r²SCAN run on Pt2Cu3Be12Ge (space group Imm2) finished: net spin moment = 0.00 μ_B/atom
r²SCAN run on Zn2NiO4 (space group Cmmm, No. 65) finished: cell volume per atom = 10.0 Å3/atom
r²SCAN run on SrAg2O4 (space group P4_2/mmc, No. 131) finished: cell volume per atom = 16.0 Å3/atom
HSE06 run on Si39C41 (space group Pm) finished: theoretical density = 3.24 g/cm^3, E_compound − E_competing phases = 40 meV per atom
HSEsol run on delafossite copper scandium oxide (space group R-3m, No. 166) finished: E_form = -2.60 eV per atom
r²SCAN run on N-diniobium pentoxide finished: optical dielectric constant calculated with r2SCAN = 4.92
r2SCAN+rVV10 run on rubidium monouranate (space group I4/mmm, No. 139) finished: calculated electronic band gap = 2.15 eV
RPBE run on ZrSnO3 (space group R-3, No. 148), (0001) face finished: RPBE adsorption energy of H = 1.53 eV